Simulation summary

crystal	space group	functional	enthalpy of formation [eV/atom]
Mn2Ir	I41/amd	r2SCAN meta-GGA	-0.41